Calculated properties

| Formula | Symmetry | System | Method | Remark | Result |
|---|---|---|---|---|---|
| RuSi(110) (CsCl structure) roughened with 0.5 ML of native adatoms randomly placed on lattice sites | - | 2 structures sampled and averaged, surface repeat unit of 96 Å² | r2SCAN meta-GGA | not checked against measurements; a wider cell would probably scatter more | k∥-conserving fraction of electron reflection 0.74; probability of electron reflection into another band 0.27 |
| NH adlayer on the Si/Ti-terminated C54-TiSi₂(131) surface (a < b < c) | - | A = 1.11 nm² | optB88-vdW//rev-vdW-DF2 | not checked against measurements; the surface itself rearranges | mean reaction energy per adsorbate for forming the adlayer from NH₃(g) and H₂(g), at 10.9 nm⁻² -0.73 eV; mean reaction energy per adsorbate for forming the adlayer from NH₃(g) and H₂(g), at 12.7 nm⁻² -0.68 eV; mean reaction energy per adsorbate for forming the adlayer from NH₃(g) and H₂(g), at 14.5 nm⁻² -0.58 eV; mean reaction energy per adsorbate for forming the adlayer from NH₃(g) and H₂(g), at 16.3 nm⁻² -0.51 eV |
| RhCl(CO)₂ + SiH₄ → Rh(SiH₃)(CO)₂ + HCl (silylation, gas phase) | - | - | transition-state theory with Eckart tunneling on PW6B95-D3(BJ)//ωB97X-D3(BJ) | not checked against measurements | log₁₀ of the rate coefficient in cm³ molecule⁻¹ s⁻¹ at 100 °C in the high-pressure limit -15.1; log₁₀ of the rate coefficient in cm³ molecule⁻¹ s⁻¹ at 200 °C in the high-pressure limit -14.6; log₁₀ of the rate coefficient in cm³ molecule⁻¹ s⁻¹ at 300 °C in the high-pressure limit -14.3; log₁₀ of the rate coefficient in cm³ molecule⁻¹ s⁻¹ at 400 °C in the high-pressure limit -14.0 |
| splitting of CoH(PF₃)₃* into CoH(PF₃)₂* + PF₃* on the mixed cobalt/silicon-terminated CoSi(100) surface | - | - | optB88-vdW//rev-vdW-DF2 | the same calculation in rev-vdW-DF2 missed its lab check | activation energy (Ea) relative to the adsorbed reactant state 0.36 eV |
| 5-layer stack of MoS2 in AbA BcB AbA BaB CbC stacking | - | stacking sequence read from the bottom up, capital letters denote anions | rev-vdW-DF2 | not checked against measurements | separation of the closest atomic planes of layers 1 and 2 (numbered bottom to top) 3.018 angstrom; separation of the closest atomic planes of layers 2 and 3 (numbered bottom to top) 3.018 angstrom; separation of the closest atomic planes of layers 3 and 4 (numbered bottom to top) 3.041 angstrom; separation of the closest atomic planes of layers 4 and 5 (numbered bottom to top) 3.018 angstrom |
| gas-phase reaction HfI → Hf + I | - | - | a collision-limit estimate on ωB97M-V//PBE0-D3(BJ) | not checked against measurements; spin-orbit coupling is treated only roughly | log10 of an upper bound on the high-pressure rate constant in s⁻¹ at 200 °C -17.8; log10 of an upper bound on the high-pressure rate constant in s⁻¹ at 300 °C -12.2; log10 of an upper bound on the high-pressure rate constant in s⁻¹ at 400 °C -8.3 |
| aqueous oxidation of the Si-H bond of Si(SiH3)(NH2)(OH)-H (a cluster model of silicon with nitrogen) by H2O2 | - | multistep oxidation in 1 M etchant with 3 extra explicit solvent waters | ωB97M-V/C-PCM//B3LYP-D4 | this method missed its lab check; probably too high, as this functional overestimates saddles with a long O-O bond | Gibbs energy of the third transition state relative to the separated reactants (H-O forms, Si-H breaks, O-O breaks and 2 H transfers, 25 °C) 76.7 kJ/mol |
| amorphous form of InGaZnO₄ | - | O atom (bonded to 2 In and 2 Zn; 2.86 Å from the defect) at interstitial H (charge -1; as H on metal; nearest metals Zn at 1.8 Å, Ga at 1.8 Å, In at 2.1 Å, In at 2.7 Å and Zn at 3.1 Å) | r2SCAN meta-GGA | not checked against measurements; a learned potential made the glass; usually not the lowest form at this charge; without the cell's charged background, about 0.2 eV higher per unit of positive charge; with the core hole its sign may differ | initial-state chemical shift of the O 1s binding energy from its mean in the defect-free film -0.36 eV; O 1s binding energy shift without final-state effects, relative to the same atom in the absence of the defect -0.12 eV |
| Ge–O bond cleavage in Ge(OH)₃-OGeH₃ (a cluster model of GeO₂) by F⁻ in aqueous solution | - | 3 additional explicit water molecules, 1 M etchant, associative mechanism | B3LYP-D4/C-PCM | this method missed its lab check | ΔG(lower → upper point) at T = 25 °C using the barrier-determining pair from ωB97M-V 71.0 kJ/mol |
| tricarbonyl(2,3-dimethylbutadiene)ruthenium adsorbed on hydroxylated monoclinic HfO2(-111), with 2.3 terminal OH and 2.3 bridging OH per nm² | - | coverage 0.76 per nm², intact | r²SCAN+rVV10 | not checked against measurements | energy of adsorption, negative when adsorption is favorable -1.13 eV |
| non-crystalline In–Ga–Zn oxide with [In]:[Ga]:[Zn] = 2:1:2 | - | O vacancy (charge +2) | r2SCAN meta-GGA | not checked against measurements; a learned potential made the glass; without the cell's charged background, about 0.2 eV higher per unit of positive charge; with the core hole its sign may differ; some sites include a lasting rearrangement of the glass | initial-state O 1s BE shift (avg. over O within 4 Å of the defect vs. same atoms without it, avg. of 16 sites) 0.14 eV; defect-induced change in the average initial-state 1s binding energy of the same oxygen atoms within 4 Å of the defect (minimum across 16 sites) -0.28 eV; initial-state ΔEB(O 1s) (mean for the defect's O neighbors within 4 Å, referenced to the same atoms in the defect-free cell, highest of 16 sites) 0.35 eV |
| single pseudomorphic atomic layer of Cu on Ru(0001) | - | - | DFT (PBEsol) | the added element's arrangement is assumed | work function 4.70 eV |
| interstitial Si atom in the vicinity of the SiO₂/Si₃N₄ interface | - | 6.6 Å into the amorphous Si3N4 from interface 2, bonded to 4 N at charge +4, bonded to 1 H + 2 N + 1 Si at charge -2 | TASK | one site in one model; shallow levels aren't counted; includes a wider rearrangement of the stack; the defect moves or rebonds away from this site | equilibrium trap charge state with EF at Ev of a-Si₃N₄ 4 e; stable charge q with the Fermi energy at the amorphous Si₃N₄ conduction-band edge -2 e |
| gaseous ICl2 | - | name: iodine dichloride | ωB97X-D3(BJ) | - | r(I-Cl) (center to ligand) 2.406 angstrom; ∠Cl–I–Cl 148 degrees |
| non-crystalline In–Ga–Zn oxide with [In]:[Ga]:[Zn] = 2:1:1 | - | O atom (neighbours Zn at 2.07 Å (which has 4 O), In at 2.15 Å (5 O), In at 2.26 Å (5 O), In at 2.35 Å (6 O)), pristine structure from quench run 5 | HSE06 ΔSCF on r²SCAN geometries | not checked against measurements; a learned potential made the glass | O 1s chemical shift in binding energy, referenced to the average of all O sites in the defect-free film -0.09 eV |
| rutile TiO₂ with 2 Ti replaced by Al and 1 oxygen vacancy in a supercell of 16 formula units | - | (101) film strained to lattice-match MoO₂, minimum-energy configuration among those sampled, P1 space group, ideal rutile coordinate system | PBEsol on r²SCAN+rVV10 geometries | not checked against measurements; the rutile cell can't hold a distortion that may lower it; for one orientation of the dopants | mean Born effective charge Z*aa of O -2.41 e; mean O BEC along b -2.54 e; average Born effective charge of O along the c axis -3.33 e |
| α-cristobalite SiO2(101) with 4.9 Si-H per nm² | - | etch step (*O)3SiH + HF(g) → (*O)3SiF + H2(g) (HF replacing H), 1.63 nm² cell | transition-state theory on HSE06-D3(BJ)//r²SCAN+rVV10 with a CCSD(T) cluster correction | r2SCAN+rVV10 missed its lab check on barriers | log10 of the reaction rate per free site in s⁻¹ from the gas phase at 1 Torr and 25 °C -22.1; log10 of the reaction rate per free site in s⁻¹ from the gas phase at 1 Torr and 250 °C -11.3; log10 of the reaction rate per free site in s⁻¹ from the gas phase at 1 Torr and 600 °C -5.5; log10(k/s⁻¹) for barrier crossing from the adsorbed state at 25 °C -15.9; log10(k/s⁻¹) for barrier crossing from the adsorbed state at 250 °C -3.9 |
| H-terminated Si(001)-(2×1) under +3.0% biaxial strain | - | reaction H* + H* → H2(g) (recombinative desorption) with one atom from each of two neighbouring top atoms that aren't dimerised (SiH-H and SiH-H), surface supercell of 2.51 nm² | transition-state theory on rev-vdW-DF2//r²SCAN+rVV10 | r2SCAN+rVV10 missed its lab check on barriers; a lower path may exist | log10 k (k in s⁻¹) at 400 °C -3.9; log10 k (k in s⁻¹) at 600 °C 0.5; log10 k (k in s⁻¹) at 800 °C 3.3; log10 k (k in s⁻¹) at 1000 °C 5.2 |
| amorphous In-Zn oxide (In:Zn = 1:1) | - | In atom (bonded to 5 O at 2.05 to 2.25 Å), defect-free, quenched sample 2 | r²SCAN with semicore states | such values missed their lab check, which had only other elements; a learned potential made the glass | QCC C_Q for In-115 80 MHz |
| reaction Al(CH3CH(CH2)CH3)2(acac)* → Al(CH3CH(CH2)CH3)(acac)* + CH3CH(CH2)CH3* on Al-terminated θ-CuAl2(001) | - | acac: acetylacetonate | RPBE//rev-vdW-DF2 | this method puts whole depositions too far uphill | reaction energy for separately adsorbed reactants and products -0.65 eV |
| MeOH adsorbed on bare θ-TaN(0001), ending in Ta | - | coverage 1.12 per nm², reacted: split into CH3O (on Ta) and H (on Ta), 1 O-H bond opened | RPBE | the same calculation in r2SCAN+rVV10 missed its lab check; the surface is metastable, as it has a lower form; other products may be lower | reactive chemisorption energy, gas-phase reference (negative = exothermic) -2.63 eV |
| cubic gold (Au) | Fm3̄m | nitrogen interstitial (Nᵢ) | r²SCAN + defect scattering theory | - | residual resistivity increase per at.% of defects, dilute limit 9.71 μΩ cm per at.% |
| non-crystalline In-Ga oxide of metal composition In:Ga = 2:1 | - | O atom (bonded to 2 In and 1 Ga; 2.92 Å from the defect) at an O vacancy holding one H (charge +1; as H on metal; the missing O was bonded to 2 In and 1 Ga; nearest metals In at 1.9 Å, In at 2.1 Å, Ga at 2.6 Å, Ga at 3.1 Å and Ga at 3.3 Å) | r2SCAN meta-GGA | not checked against measurements; a learned potential made the glass; without the cell's charged background, about 0.2 eV higher per unit of positive charge; with the core hole its sign may differ | initial-state chemical shift of the O 1s binding energy from its mean in the defect-free film -0.39 eV; O 1s binding energy shift without final-state effects, relative to the same atom in the absence of the defect -0.03 eV |
| wurtzite Al₀.₇₅Sc₀.₂₅N with Si on 2.08% of the cation sites and C on 2.08% of the anion sites | - | zero stress, one Al₃₅Sc₁₂SiCN₄₇ special quasirandom structure (SQS), single-domain | DFT-LDA | not checked against measurements | piezoelectric tensor element e33 2.57 C/m2; piezoelectric tensor element e31 -0.80 C/m2; piezoelectric tensor element e15 -0.29 C/m2; thin-film piezoelectric stress constant e31,f (clamped) -2.34 C/m2 |